Computed values

[r2SCAN+rVV10] Al₄Sb₃As (P-43m, cubic), B_Sb, ordered phase of the alloy: distance from the B atom to its nearest neighbour, Al (charge -1) = 2.13 Å, displacement of the B atom from the lattice site (charge -1) = 0.02 Å
[r2SCAN meta-GGA] Al₈SbAs₇ (F-43m, cubic), B_As, ordered alloy, Wyckoff position 4b, coordinated by 4 Al at an average distance of 2.48 Å (remark: this charge state isn't settled): distance from the B atom to its nearest neighbour, Al (charge 0) = 2.14 Å, displacement of the B atom from the lattice site (charge 0) = 0.54 Å